| crystal | space group | theory | energy above the other structure by the RPA [meV per atom] |
|---|---|---|---|
| Mg2TaN3 | Cmc21 | the RPA on two polymorphs (on r²SCAN's orbitals) | 79 |